First-principles data

CAM-B3LYP gives SrBi2O4 (#166) (uniaxial strain ε = +3% along [11-20]) a calculated smallest direct gap of 6.288 eV.